Computed values

PtNi₃GeSi₃ (No. 6), [010]–[100] shear strain: +1.5% / DFT (LDA) / DOS near EF (about ±0.2 eV): 0.296 states/eV per atom / strain energy Es: 1.037 meV/atom / shear stress σs: 1.746 GPa
GeTaCSn (No. 25) / DFT-r2SCAN / DOS near EF (about ±0.2 eV): 0.473 states/eV per atom / avg. Fermi velocity vF: 4.821 10⁵ m/s
CuPt (Pm-3m) / DFT-PBE / DOS near EF (about ±0.2 eV): 1.037 states/eV per atom / avg. Fermi velocity vF: 3.099 10⁵ m/s / E − E(CuPt-type): 69.37 meV/atom
BaNi₂GeSi (No. 107) / LAK / DOS near EF (about ±0.2 eV): 0.526 states/eV per atom